Simulation summary

When clinopyroxene CaCoGe2O6 is calculated with r2SCAN+U, the bulk over shear modulus is 2.12, the longitudinal sound speed is 6.12 km/s, the transverse sound speed is 3.29 km/s, the mean sound speed is 3.68 km/s, the Debye temperature is 479 K and the minimum lattice thermal conductivity is 1.4 W/(m K).

When PdAlCr4S8 in I-4m2 is calculated with r2SCAN, the bulk over shear modulus is 2.33, the longitudinal sound speed is 6.17 km/s, the transverse sound speed is 3.23 km/s, the mean sound speed is 3.61 km/s, the Debye temperature is 412 K and the minimum lattice thermal conductivity is 1.0 W/(m K).

When Ga3Ge2IrSc3 in P-62m, #189 is calculated with r2SCAN (remark: metallic, and in good metals electrons carry most of the heat), the bulk over shear modulus is 1.54, the longitudinal sound speed is 5.39 km/s, the transverse sound speed is 3.18 km/s, the mean sound speed is 3.52 km/s, the Debye temperature is 405 K and the minimum lattice thermal conductivity is 0.98 W/(m K).

When Y2RhSn in P21/m is calculated with r2SCAN (remark: metallic, and in good metals electrons carry most of the heat), the bulk over shear modulus is 2.40, the longitudinal sound speed is 4.21 km/s, the transverse sound speed is 2.18 km/s, the mean sound speed is 2.44 km/s, the Debye temperature is 249 K and the minimum lattice thermal conductivity is 0.56 W/(m K).

When O12ScSr4Ti3 in Im-3m, #229 is calculated with r2SCAN (remark: metallic, and in good metals electrons carry most of the heat), the bulk over shear modulus is 1.63, the longitudinal sound speed is 8.00 km/s, the transverse sound speed is 4.64 km/s, the mean sound speed is 5.15 km/s, the Debye temperature is 663 K and the minimum lattice thermal conductivity is 1.8 W/(m K).

We ran r2SCAN on AlAu2GeLa in P4/nmm, #129 (remark: metallic, and in good metals electrons carry most of the heat) and found that its bulk over shear modulus is 2.28, its longitudinal sound speed is 4.05 km/s, its transverse sound speed is 2.13 km/s, its mean sound speed is 2.38 km/s, its Debye temperature is 258 K and its minimum lattice thermal conductivity is 0.61 W/(m K).

When FeSi3Tm3 in C2/m, #12 is calculated with r2SCAN (remark: metallic, and in good metals electrons carry most of the heat), the bulk over shear modulus is 1.37, the longitudinal sound speed is 4.95 km/s, the transverse sound speed is 3.01 km/s, the mean sound speed is 3.33 km/s, the Debye temperature is 371 K and the minimum lattice thermal conductivity is 0.86 W/(m K).

When titanium disulfide in R-3m, #166 is calculated with r2SCAN+rVV10, the bulk over shear modulus is 1.97, the longitudinal sound speed is 4.65 km/s, the transverse sound speed is 2.56 km/s, the mean sound speed is 2.85 km/s, the Debye temperature is 313 K and the minimum lattice thermal conductivity is 0.74 W/(m K). Measurements on TiS2 (P-3m1) find a Debye temperature of 234 K (calorimetric, from T^3 term below 7 K, low-temperature heat capacity).

When Rb2MgCdF6 in Fm-3m is calculated with r2SCAN, the bulk over shear modulus is 1.95, the longitudinal sound speed is 5.07 km/s, the transverse sound speed is 2.80 km/s, the mean sound speed is 3.12 km/s, the Debye temperature is 376 K and the minimum lattice thermal conductivity is 0.97 W/(m K).

We ran r2SCAN on Cs2S2O3·H2O in C2/m, #12 and found that its bulk over shear modulus is 2.28, its longitudinal sound speed is 2.98 km/s, its transverse sound speed is 1.57 km/s, its mean sound speed is 1.75 km/s, its Debye temperature is 197 K and its minimum lattice thermal conductivity is 0.49 W/(m K).

We ran r2SCAN+rVV10 on AuBaNSr in Cmcm, #63 and found that its bulk over shear modulus is 2.28, its longitudinal sound speed is 3.27 km/s, its transverse sound speed is 1.72 km/s, its mean sound speed is 1.92 km/s, its Debye temperature is 196 K and its minimum lattice thermal conductivity is 0.44 W/(m K).

We ran r2SCAN on Co3Sn2 in R-3m, #166 (remark: metallic, and in good metals electrons carry most of the heat) and found that its bulk over shear modulus is 1.85, its longitudinal sound speed is 4.70 km/s, its transverse sound speed is 2.63 km/s, its mean sound speed is 2.93 km/s, its Debye temperature is 348 K and its minimum lattice thermal conductivity is 0.88 W/(m K).

When Ag2MnO4Zn in P2/m, #10 is calculated with r2SCAN+U, the bulk over shear modulus is 3.63, the longitudinal sound speed is 5.39 km/s, the transverse sound speed is 2.42 km/s, the mean sound speed is 2.73 km/s, the Debye temperature is 355 K and the minimum lattice thermal conductivity is 1.1 W/(m K).

When In8La2Pt in P4/mmm, #123 is calculated with r2SCAN (remark: metallic, and in good metals electrons carry most of the heat), the bulk over shear modulus is 1.90, the longitudinal sound speed is 3.66 km/s, the transverse sound speed is 2.03 km/s, the mean sound speed is 2.26 km/s, the Debye temperature is 229 K and the minimum lattice thermal conductivity is 0.50 W/(m K).

When Bi6O12V in R-3, #148 is calculated with r2SCAN (remark: metallic, and in good metals electrons carry most of the heat), the bulk over shear modulus is 3.34, the longitudinal sound speed is 3.67 km/s, the transverse sound speed is 1.70 km/s, the mean sound speed is 1.91 km/s, the Debye temperature is 233 K and the minimum lattice thermal conductivity is 0.66 W/(m K).

We ran r2SCAN on B4Bi2O10Sr in P-1, #2 and found that its bulk over shear modulus is 1.73, its longitudinal sound speed is 4.33 km/s, its transverse sound speed is 2.48 km/s, its mean sound speed is 2.75 km/s, its Debye temperature is 354 K and its minimum lattice thermal conductivity is 0.97 W/(m K).